Relaxed structures from a DFT study of interstitial C near the interface of amorphous HfO2 on amorphous InGaZn4O7

They can include metastable forms and reference structures, such as a clean host or a free molecule. Learned potentials proposed many of the starting structures, and made any amorphous part.

A periodic cell (CGa11Hf40In11O157Zn44, charge +2), relaxed in r2SCAN:
264
Lattice="11 0 0 0 11 0 0 0 26.5684" pbc="T T T"
O 4.292 8.713 0.391
O 0.107 7.274 0.601
O 2.97 6.541 0.677
In 1.391 2.53 0.827
O 9.622 9.528 0.829
Zn 2.243 8.358 0.932
O 6.708 9.019 0.995
Zn 0.02 10.86 0.955
Zn 7.278 7.148 1.117
O 6.119 5.586 1.283
O 1.272 4.5 1.406
O 5.157 0.129 1.488
Zn 5.809 1.973 1.46
O 1.706 10.041 1.488
In 7.911 10.605 1.553
Zn 4.303 5.787 1.936
Zn 3.265 0.061 1.974
O 10.758 1.609 1.957
O 7.682 1.603 2.168
Zn 10.108 8.004 2.191
Zn 5.156 9.174 2.198
O 2.538 1.794 2.435
O 5.198 3.47 2.546
O 8.857 4.187 2.637
Ga 9.221 2.419 2.706
Zn 6.867 4.46 2.693
O 8.387 7.217 2.776
Zn 1.246 5.106 3.166
O 5.2 7.458 3.27
O 3.207 5.407 3.533
Zn 0.854 1.632 3.689
In 3.57 3.149 3.714
O 0.049 6.504 3.721
O 7.516 10.263 3.699
O 4.18 10.21 3.787
O 10.222 9.187 3.866
In 9.072 5.665 4.14
Zn 5.845 0.166 4.308
Zn 7.945 8.459 4.296
O 9.819 1.796 4.424
O 1.557 3.434 4.362
C 4.989 7.448 4.523
O 2.154 8.254 4.507
Zn 9.372 10.863 4.471
O 7.074 4.88 4.631
Ga 0.322 8.031 4.767
O 4.96 2.029 4.945
Ga 3.179 6.689 4.885
O 1.574 0.302 5.013
Ga 2.862 9.917 5.045
O 5.853 7.949 5.319
Zn 6.28 3.356 5.43
O 8.396 7.146 5.68
Zn 0.964 4.51 5.895
O 10.023 4.865 5.903
Zn 9.546 2.954 6.06
Zn 6.799 6.031 6.259
O 8.984 10.566 6.31
O 6.05 10.927 6.317
O 2.342 5.906 6.357
Ga 1.271 1.234 6.58
O 0.166 7.919 6.602
Zn 4.684 1.316 6.736
O 7.719 2.476 6.733
O 3.431 9.492 6.791
O 0.44 2.834 6.91
O 5.409 4.625 6.855
Zn 5.416 9.182 6.942
Ga 7.67 0.581 7.015
O 2.915 1.128 7.442
In 9.565 6.564 7.363
Zn 10.222 9.564 7.381
Zn 3.748 5.162 7.635
O 0.402 0.108 7.752
Zn 1.855 7.481 7.763
O 7.724 5.505 8.029
O 6.356 8.277 8.343
In 6.637 3.638 8.425
Ga 2.666 10.419 8.431
O 5.273 2.042 8.46
Zn 0.664 3.816 8.685
O 10.857 5.593 8.72
O 7.64 0.281 8.803
O 3.497 6.825 8.831
O 9.437 8.367 8.759
O 2.623 4.089 8.912
O 1.594 8.987 8.949
Zn 3.343 2.296 9.213
Ga 0.299 0.888 9.441
Zn 4.62 8.306 9.497
O 4.233 10.218 9.54
Zn 5.712 0.594 9.7
In 6.784 6.438 9.661
O 10.702 2.556 9.78
In 7.717 9.345 9.825
O 2.09 0.738 9.871
O 5.369 4.88 9.994
In 10.979 8.935 10.35
O 10.113 10.863 10.349
O 7.407 3.129 10.412
Zn 8.27 1.345 10.462
In 3.312 5.473 10.496
Ga 10.352 5.891 10.46
O 8.502 6.108 10.872
O 6.082 7.995 10.859
O 4.167 2.047 11.009
O 0.581 7.091 11.085
O 6.914 10.977 11.133
Zn 5.618 3.347 11.371
O 8.966 8.859 11.502
In 3.334 10.935 11.519
Zn 8.47 4.261 11.649
O 10.472 4.522 11.704
Zn 10.813 2.6 11.752
O 1.572 9.776 11.934
O 3.736 6.914 12.037
O 2.329 4.546 12.095
Zn 2.089 7.946 12.189
Zn 9.436 10.625 12.243
O 9.117 1.596 12.291
Zn 2.805 2.612 12.398
Zn 8.343 7.38 12.562
Ga 5.186 7.937 12.602
O 4.72 9.724 12.578
O 1.051 1.803 12.958
Zn 6.381 10.778 12.972
Zn 0.562 5.443 13.091
O 5.161 4.007 13.156
O 3.743 0.938 13.427
O 6.584 7.01 13.405
O 8.206 4.103 13.559
Zn 3.49 5.067 13.648
Zn 1.056 10.85 13.694
O 6.57 1.617 13.789
O 1.417 7.099 13.786
Ga 8.302 2.272 13.867
O 9.594 6.645 13.875
O 10.219 9.959 13.873
Zn 6.505 5.076 13.972
Zn 10.775 8.117 14.338
O 7.168 9.573 14.291
O 2.969 3.178 14.409
O 10.941 4.255 14.637
Zn 4.087 10.253 14.593
Hf 4.829 2.221 14.681
O 4.539 8.18 14.696
O 2.205 9.707 14.874
Hf 1.143 2.672 14.972
O 9.347 1.52 15.179
Hf 9.3 5.256 15.355
O 3.12 5.742 15.436
Hf 2.599 7.702 15.431
Hf 8.757 10.317 15.366
Hf 6.521 7.834 15.533
O 1.005 0.837 15.592
O 7.279 5.887 15.608
O 4.771 0.665 16.003
O 5.109 3.753 16.031
O 8.489 8.335 16.108
O 8.211 3.752 16.22
O 0.664 7.942 16.168
O 7.547 0.459 16.533
O 10.262 10.001 16.622
O 1.826 3.302 16.806
Hf 1.329 10.271 16.869
O 5.385 6.565 17.017
O 5.887 9.092 17.011
Hf 3.389 4.61 17.108
O 9.839 6.028 17.138
Hf 8.743 2.062 17.208
O 2.923 8.77 17.19
Hf 6.603 4.705 17.365
Hf 10.103 8.041 17.463
Hf 5.856 0.058 17.652
O 1.95 0.697 18.086
O 10.246 3.515 18.07
Hf 4.479 7.916 18.201
O 10.16 1.033 18.294
O 7.243 2.84 18.314
O 2.969 6.215 18.295
Hf 0.911 2.307 18.506
O 4.885 4.259 18.494
O 7.682 5.777 18.722
O 0.323 9.404 18.658
O 8.746 8.658 18.918
O 7.492 0.266 19.005
O 4.73 9.88 18.958
O 5.089 1.496 19.206
O 2.313 3.8 19.222
Hf 9.549 5.106 19.172
O 0.303 6.876 19.36
Hf 9.366 10.602 19.551
O 5.659 7.447 19.857
Hf 4.18 3.235 20.084
Hf 1.87 5.689 20.053
Hf 7.196 1.98 20.284
Hf 7.665 7.735 20.335
O 8.629 3.634 20.372
Hf 1.055 8.755 20.378
O 0.617 2.008 20.52
O 2.376 10.308 20.537
Hf 4.326 10.98 20.525
O 2.783 7.589 20.566
O 10.939 4.688 20.744
O 8.968 1.11 20.845
O 8.968 6.409 20.934
O 5.894 3.412 21.102
O 10.873 10.342 21.064
O 3.305 1.673 21.171
O 3.586 5.041 21.178
O 8.362 9.507 21.288
O 6.145 0.514 21.423
Hf 9.986 2.735 21.553
Hf 4.67 7.413 21.668
Hf 1.563 0.705 21.803
O 4.661 9.473 21.893
O 10.921 8.007 22.122
O 6.676 8.042 22.23
O 1.412 6.011 22.324
Hf 10.249 5.888 22.414
O 7.853 2.54 22.673
O 5.72 5.906 22.66
Hf 9.822 9.898 22.829
Hf 6.479 10.101 22.761
O 10.835 1.17 22.947
Hf 6.546 4.088 22.939
O 1.776 3.382 23.011
O 1.686 9.737 23.006
Hf 3.018 4.79 23.146
O 10.29 3.946 23.185
O 8.275 5.527 23.438
O 3.549 7.345 23.371
Hf 1.509 7.748 23.511
O 8.224 10.912 23.542
O 4.637 3.512 23.624
O 2.342 1.062 23.753
O 8.762 8.341 23.864
Hf 7.099 7.081 24.103
O 5.658 0.55 24.222
Hf 0.534 2.539 24.443
Hf 7.763 1.552 24.633
O 10.968 6.745 24.56
O 5.785 8.789 24.628
O 10.796 9.664 24.71
Hf 4.005 1.957 24.835
O 7.17 3.611 24.948
Zn 9.12 4.19 24.881
O 2.529 5.783 24.894
Hf 1.799 10.513 24.951
O 9.526 2.134 25.103
O 5.583 6.129 25.272
O 2.183 8.499 25.349
Hf 4.015 7.306 25.476
O 2.375 2.957 25.603
O 10.959 4.161 25.71
Hf 9.817 8.142 25.667
O 3.602 0.091 25.791
O 0.762 0.937 25.999
O 8.18 7.011 25.952
Hf 5.505 10.269 26.055
O 7.265 0.351 26.238
Zn 5.911 4.426 26.237
O 5.099 2.638 26.346
Hf 1.091 5.68 26.34

A periodic cell (CGa11Hf40In11O157Zn44, charge +2), relaxed in r2SCAN:
264
Lattice="11 0 0 0 11 0 0 0 26.5684" pbc="T T T"
O 5.031 2.662 0.115
O 4.378 8.659 0.093
O 2.97 6.496 0.597
O 0.051 7.194 0.56
In 1.433 2.643 0.825
O 6.755 8.912 0.831
O 9.695 9.488 0.88
Zn 10.975 10.926 0.924
O 1.758 10.072 0.989
Zn 7.35 7.012 1.107
Zn 2.605 8.402 1.101
O 1.273 4.587 1.424
Zn 3.274 0.234 1.512
O 6.056 5.492 1.463
Zn 5.976 1.795 1.595
In 7.979 10.439 1.601
O 5.129 0.001 1.98
O 10.841 1.63 1.987
Zn 4.256 6.006 1.977
O 7.852 1.394 2.246
Zn 10.201 7.953 2.177
Zn 5.526 9.049 2.334
O 2.623 1.87 2.373
O 8.838 4.133 2.645
O 8.477 7.221 2.717
Ga 9.278 2.382 2.752
Zn 6.846 4.341 2.794
O 3.921 8 2.773
Zn 1.502 5.133 3.201
O 5.712 2.791 3.347
O 7.085 9.828 3.501
Zn 0.978 1.79 3.649
O 3.541 5.186 3.584
O 0.26 6.583 3.652
O 10.319 9.221 3.872
In 3.698 2.969 4.004
Zn 5.661 0.056 4.108
In 9.093 5.737 4.051
C 3.623 8.145 4.145
O 2.301 8.837 4.237
O 1.61 3.494 4.379
O 9.89 1.899 4.491
Zn 8.308 8.82 4.566
O 3.915 0.81 4.709
O 7.162 4.923 4.679
Ga 0.567 8.084 4.679
O 4.524 9.038 4.689
Zn 10.157 10.982 4.726
O 1.193 0.369 5.119
Ga 3.633 6.368 5.06
Zn 6.413 3.259 5.266
Ga 2.879 10.384 5.252
O 8.332 7.255 5.68
O 10.004 4.995 5.816
Zn 0.954 4.616 5.861
O 4.604 3.332 5.962
Zn 9.52 3.09 6.052
Zn 6.738 6.184 6.117
O 8.891 10.339 6.062
O 5.99 10.989 6.198
O 2.227 6.006 6.284
O 4.883 6.304 6.406
O 0.219 8.024 6.483
Zn 4.602 1.474 6.609
Ga 1.121 1.404 6.678
O 7.732 2.413 6.659
Zn 5.258 9.133 6.683
Ga 7.656 0.465 6.86
O 0.382 3.038 6.937
O 3.212 9.517 6.915
In 9.577 6.631 7.267
O 2.787 1.151 7.441
Zn 10.275 9.603 7.391
Zn 3.678 5.265 7.58
Zn 1.944 7.717 7.619
O 10.972 0.404 7.71
O 7.49 5.36 7.865
O 6.259 8.369 8.18
In 6.732 3.457 8.414
O 5.244 2.017 8.463
Ga 2.62 10.501 8.499
O 7.65 0.253 8.679
Zn 0.636 3.892 8.724
O 10.667 5.577 8.695
O 9.389 8.367 8.679
O 1.311 9.199 8.796
O 2.615 4.15 8.859
O 3.338 6.951 8.898
Zn 3.32 2.344 9.182
Zn 4.606 8.35 9.37
Ga 0.203 0.945 9.467
In 6.7 6.392 9.512
Zn 5.726 0.521 9.587
O 4.166 10.248 9.582
In 7.688 9.32 9.729
O 10.683 2.631 9.84
O 2.002 0.786 9.872
O 5.293 4.84 9.856
O 7.383 3.074 10.417
Ga 10.272 5.918 10.443
In 10.928 8.966 10.366
O 10.032 10.902 10.378
Zn 8.279 1.288 10.459
In 3.257 5.511 10.465
O 6.067 7.968 10.726
O 8.401 6.083 10.791
O 4.069 2.087 11.009
O 0.546 7.102 11.028
O 6.898 10.948 11.058
Zn 5.554 3.35 11.314
O 8.934 8.846 11.449
In 3.322 10.969 11.533
Zn 8.427 4.25 11.632
O 10.413 4.562 11.705
Zn 10.77 2.63 11.805
O 1.567 9.771 11.9
O 2.284 4.578 12.076
O 3.737 6.89 12.054
Zn 2.08 7.94 12.153
O 9.09 1.577 12.318
Zn 9.385 10.596 12.274
Zn 2.751 2.645 12.388
Zn 8.323 7.354 12.498
Ga 5.205 7.937 12.492
O 4.739 9.712 12.531
Zn 6.386 10.775 12.934
O 1.032 1.802 12.977
O 5.146 4.019 13.111
Zn 0.559 5.442 13.062
O 3.752 0.909 13.446
O 6.569 7.03 13.353
O 8.18 4.085 13.546
Zn 3.482 5.085 13.624
Zn 1.042 10.858 13.701
O 6.552 1.603 13.781
O 9.579 6.64 13.818
O 1.417 7.099 13.75
Ga 8.284 2.255 13.889
Zn 6.476 5.082 13.942
O 10.22 9.945 13.881
Zn 10.762 8.092 14.33
O 7.2 9.594 14.277
O 2.972 3.18 14.378
O 10.946 4.242 14.611
Zn 4.101 10.244 14.594
Hf 4.824 2.219 14.683
O 4.551 8.214 14.714
O 2.198 9.716 14.858
Hf 1.155 2.676 15
O 9.35 1.516 15.197
Hf 9.28 5.233 15.287
O 3.129 5.743 15.439
Hf 2.614 7.704 15.386
Hf 8.783 10.294 15.406
Hf 6.54 7.849 15.5
O 1.002 0.842 15.624
O 7.266 5.885 15.56
O 4.785 0.681 16.023
O 5.132 3.765 16.026
O 0.677 7.912 16.135
O 8.506 8.315 16.099
O 8.21 3.74 16.212
O 7.571 0.448 16.561
O 10.287 9.961 16.674
O 1.882 3.287 16.815
Hf 1.347 10.238 16.865
O 5.415 6.557 17.006
O 5.921 9.093 17.013
Hf 3.413 4.635 17.132
O 9.802 5.979 17.063
Hf 8.773 2.06 17.229
O 2.947 8.751 17.152
Hf 6.63 4.715 17.349
Hf 10.161 7.958 17.478
Hf 5.871 0.061 17.665
O 1.98 0.641 18.111
O 10.293 3.476 18.061
Hf 4.511 7.925 18.166
O 10.186 1.001 18.32
O 7.295 2.877 18.341
O 3.005 6.227 18.351
Hf 0.953 2.256 18.526
O 4.93 4.269 18.492
O 7.727 5.84 18.746
O 0.464 9.264 18.655
O 8.809 8.638 18.919
O 7.513 0.282 19.029
O 4.736 9.881 18.973
O 5.136 1.491 19.222
O 2.35 3.788 19.221
Hf 9.627 5.082 19.156
O 0.219 6.647 19.193
Hf 9.362 10.59 19.584
O 5.628 7.368 19.824
Hf 4.223 3.228 20.079
Hf 1.842 5.659 20.069
Hf 7.687 7.581 20.213
Hf 7.243 1.998 20.319
O 8.684 3.617 20.411
Hf 1.145 8.866 20.442
O 0.679 1.96 20.534
Hf 4.422 10.98 20.582
O 2.72 7.537 20.702
O 2.457 10.35 20.717
O 10.977 4.629 20.76
O 9.001 1.114 20.878
O 9.014 6.354 20.942
O 5.925 3.425 21.127
O 10.883 10.355 21.061
O 3.411 1.694 21.218
O 3.568 4.941 21.248
O 8.38 9.489 21.287
O 6.221 0.511 21.462
Hf 10.065 2.722 21.558
Hf 4.727 7.329 21.677
O 4.836 9.39 21.825
Hf 1.67 0.804 21.965
O 0.001 7.941 22.047
O 6.788 7.858 22.117
O 1.417 5.865 22.357
Hf 10.243 5.868 22.458
Hf 6.751 9.929 22.574
O 7.841 2.51 22.738
O 5.7 5.866 22.773
O 1.692 3.037 22.889
Hf 10.001 9.879 22.899
O 10.863 1.116 23.022
Hf 6.516 4.033 23.003
Hf 2.885 4.516 23.135
O 1.457 9.739 23.094
O 10.3 3.919 23.221
O 3.631 7.477 23.387
Hf 1.59 7.68 23.447
O 8.277 5.445 23.464
O 8.313 10.854 23.576
O 4.607 3.454 23.695
O 8.886 8.253 23.801
O 2.589 0.848 23.883
Hf 7.166 7.044 24.103
O 5.686 0.68 24.366
O 6.109 8.904 24.437
Hf 0.44 2.512 24.526
O 0.005 6.733 24.505
Hf 7.743 1.474 24.634
O 2.518 5.712 24.775
Zn 9.069 4.157 24.925
O 10.74 9.768 24.881
Hf 4.089 1.92 25.001
O 7.104 3.541 25.022
Hf 1.804 10.429 25.137
O 9.489 2.131 25.182
O 2.127 8.39 25.308
O 5.679 6.153 25.373
Hf 3.979 7.167 25.414
O 2.362 3.023 25.512
O 10.933 4.17 25.747
Hf 9.869 8.11 25.67
O 8.235 6.957 25.939
Hf 5.626 10.149 25.949
O 0.794 1.018 26.02
O 3.715 0.134 26.05
Zn 5.894 4.4 26.32
Hf 1.1 5.703 26.309
O 7.254 0.339 26.353

A periodic cell (CGa11Hf40In11O157Zn44, charge +4), relaxed in r2SCAN:
264
Lattice="11 0 0 0 11 0 0 0 26.5684" pbc="T T T"
O 4.964 2.77 0.015
O 4.379 8.77 0.017
O 2.947 6.57 0.593
O 0.15 7.289 0.611
In 1.359 2.65 0.774
Zn 2.057 8.291 0.893
O 6.714 9.038 0.872
O 9.626 9.52 0.882
Zn 10.907 10.962 0.851
O 1.705 10.116 0.963
Zn 7.293 7.153 1.09
O 1.346 4.588 1.398
O 5.998 5.683 1.4
Zn 3.268 0.203 1.45
Zn 5.933 1.909 1.458
In 7.916 10.561 1.585
O 10.759 1.675 1.92
Zn 5.08 9.149 1.851
Zn 4.205 6.079 1.995
O 5.128 0.124 2.123
O 7.756 1.552 2.155
Zn 10.101 7.995 2.192
O 2.515 1.77 2.316
O 8.832 4.225 2.609
Ga 9.217 2.46 2.68
Zn 6.864 4.563 2.7
O 8.371 7.247 2.783
O 3.867 8.021 2.82
O 5.536 3.192 2.913
Zn 1.357 5.104 3.198
O 3.402 5.223 3.539
Zn 0.822 1.714 3.64
In 3.609 2.996 3.613
O 0.087 6.465 3.679
O 7.566 10.234 3.699
O 10.301 9.148 3.889
Zn 5.766 0.084 4.105
In 9.01 5.684 4.135
C 3.693 8.428 4.089
O 1.591 3.421 4.328
O 4.067 9.759 4.279
O 9.806 1.818 4.405
O 2.233 8.499 4.421
Zn 8.172 8.556 4.398
Zn 9.45 10.892 4.474
O 7.065 4.839 4.715
Ga 0.422 7.932 4.726
O 4.825 1.802 4.974
Zn 6.204 3.184 5.021
O 4.36 7.643 5.015
O 1.417 0.444 5.068
Ga 3.703 5.89 5.225
Ga 2.584 10.112 5.397
O 8.236 7.144 5.686
Zn 0.876 4.497 5.85
O 9.936 4.86 5.853
Zn 9.421 2.95 6.032
O 8.901 10.31 6.215
O 5.912 10.659 6.239
O 4.839 4.903 6.313
O 2.189 5.851 6.297
Zn 6.58 6.058 6.306
O 0.144 7.895 6.538
O 7.641 2.249 6.641
Ga 1.153 1.331 6.676
Zn 5.151 8.889 6.666
Zn 4.655 1.145 6.764
Ga 7.557 0.309 6.899
O 0.324 2.913 6.932
O 3.17 9.408 6.976
In 9.478 6.515 7.299
Zn 10.219 9.508 7.417
O 2.83 1.062 7.453
O 0.158 0.213 7.733
Zn 1.765 7.506 7.701
O 5.859 7.485 7.737
Zn 3.562 5.086 7.763
O 7.609 5.208 7.894
O 5.231 1.97 8.444
In 6.8 3.332 8.381
Ga 2.583 10.395 8.555
O 7.505 0.11 8.711
Zn 0.53 3.795 8.733
O 10.736 5.566 8.677
O 9.327 8.273 8.719
O 3.215 6.753 8.806
O 1.346 9.045 8.898
O 2.496 3.997 9.006
Zn 3.297 2.239 9.234
Zn 4.478 8.15 9.358
Ga 0.189 0.855 9.467
In 6.728 6.316 9.457
O 4.184 10.118 9.566
Zn 5.722 0.419 9.651
O 10.576 2.511 9.834
O 1.995 0.703 9.899
O 5.262 4.83 9.887
In 7.927 9.388 9.927
O 9.976 10.816 10.348
O 7.383 3.072 10.417
Ga 10.313 5.909 10.424
In 3.212 5.461 10.515
O 6.244 8.098 10.452
In 0.033 8.931 10.503
Zn 8.299 1.344 10.569
O 8.44 6.069 10.777
O 4.107 2.017 11.026
O 0.616 7.022 11.08
O 6.978 10.983 11.152
Zn 5.55 3.361 11.31
O 3.846 7.238 11.505
Zn 8.475 4.242 11.613
O 9.097 8.807 11.599
In 3.368 10.923 11.567
O 10.476 4.527 11.662
Zn 10.818 2.613 11.809
O 1.586 9.777 11.952
O 2.385 4.62 12.208
Zn 2.187 7.951 12.173
Ga 5.37 8.005 12.223
Zn 9.462 10.625 12.348
O 9.153 1.58 12.376
Zn 2.813 2.614 12.431
Zn 8.402 7.275 12.525
O 4.84 9.713 12.519
O 1.081 1.791 12.974
Zn 6.421 10.827 13.019
O 5.156 4.001 13.127
Zn 0.571 5.479 13.06
O 6.57 7.039 13.216
O 3.83 0.865 13.468
O 8.215 4.107 13.518
O 1.532 7.113 13.746
O 6.616 1.633 13.85
Zn 3.504 4.934 13.82
O 9.691 6.625 13.809
Zn 1.099 10.862 13.753
Ga 8.343 2.296 13.947
Zn 6.5 5.094 13.89
O 10.284 9.958 13.939
Zn 10.841 8.101 14.338
O 7.237 9.586 14.295
O 2.983 3.09 14.427
O 10.96 4.251 14.598
Zn 4.141 10.218 14.639
Hf 4.866 2.191 14.736
O 4.57 8.225 14.793
O 2.236 9.711 14.897
Hf 1.124 2.655 15.015
O 9.452 1.574 15.229
Hf 9.303 5.239 15.29
Hf 2.653 7.703 15.43
Hf 8.828 10.282 15.436
O 3.127 5.73 15.509
O 7.279 5.915 15.485
Hf 6.552 7.879 15.478
O 1.039 0.826 15.648
O 5.129 3.767 16.045
O 4.816 0.663 16.057
O 0.704 7.901 16.147
O 8.552 8.309 16.089
O 8.205 3.749 16.183
O 7.609 0.478 16.53
O 10.316 9.962 16.71
O 1.862 3.288 16.809
Hf 1.385 10.24 16.903
O 5.46 6.566 17.009
O 5.993 9.098 17.03
O 9.807 5.978 17.066
Hf 8.798 2.08 17.239
Hf 3.405 4.618 17.194
O 2.968 8.767 17.2
Hf 6.633 4.738 17.326
Hf 10.185 7.96 17.486
Hf 5.927 0.069 17.677
O 2.023 0.649 18.136
O 10.302 3.489 18.061
Hf 4.56 7.944 18.159
O 10.232 1.016 18.304
O 7.323 2.928 18.339
O 3.026 6.249 18.366
Hf 0.975 2.262 18.506
O 4.958 4.29 18.504
O 7.74 5.875 18.741
O 0.473 9.279 18.682
O 8.816 8.665 18.908
O 7.577 0.338 18.997
O 4.795 9.894 18.979
Hf 9.645 5.099 19.141
O 5.169 1.515 19.215
O 2.384 3.814 19.184
O 0.235 6.662 19.179
Hf 9.412 10.609 19.571
O 5.623 7.369 19.828
Hf 4.245 3.246 20.083
Hf 1.865 5.685 20.055
Hf 7.695 7.567 20.159
Hf 7.274 2.041 20.302
O 8.701 3.659 20.415
O 0.705 1.992 20.515
Hf 1.172 8.886 20.457
Hf 4.448 0.01 20.57
O 2.732 7.548 20.733
O 2.494 10.358 20.726
O 0 4.654 20.753
O 9.036 1.153 20.858
O 9.037 6.377 20.92
O 5.946 3.464 21.114
O 10.933 10.402 21.061
O 3.429 1.714 21.212
O 3.555 4.939 21.249
O 8.455 9.533 21.286
O 6.26 0.541 21.423
Hf 10.096 2.759 21.532
Hf 4.741 7.391 21.682
O 4.872 9.43 21.823
Hf 1.678 0.827 21.931
O 6.835 7.888 22.073
O 0.01 7.966 22.053
O 1.412 5.892 22.371
Hf 10.246 5.896 22.433
Hf 6.817 9.959 22.504
O 7.838 2.554 22.722
O 1.674 3.054 22.846
O 5.715 5.926 22.766
Hf 10.022 9.93 22.885
O 10.866 1.134 23.01
Hf 6.514 4.091 22.978
Hf 2.857 4.536 23.119
O 1.453 9.756 23.102
O 10.299 3.948 23.217
O 3.637 7.543 23.408
Hf 1.592 7.698 23.447
O 8.297 5.498 23.453
O 8.321 10.893 23.572
O 4.602 3.515 23.658
O 8.917 8.295 23.805
O 2.58 0.878 23.858
Hf 7.185 7.093 24.072
O 5.661 0.756 24.303
O 6.167 8.966 24.364
Hf 0.414 2.547 24.481
O 0.011 6.76 24.547
Hf 7.741 1.544 24.576
O 2.516 5.753 24.775
Hf 4.053 1.992 24.94
Zn 9.051 4.201 24.918
O 10.738 9.826 24.901
O 7.095 3.611 25.005
Hf 1.795 10.477 25.107
O 9.477 2.164 25.167
O 5.683 6.239 25.339
O 2.102 8.43 25.319
Hf 3.973 7.213 25.422
O 2.312 3.088 25.455
Hf 9.87 8.16 25.658
O 10.891 4.193 25.77
Hf 5.641 10.245 25.784
O 3.726 0.206 26.037
O 0.779 1.057 25.987
O 8.229 7.042 25.957
O 7.203 0.424 26.314
Zn 5.865 4.492 26.289
Hf 1.093 5.692 26.269
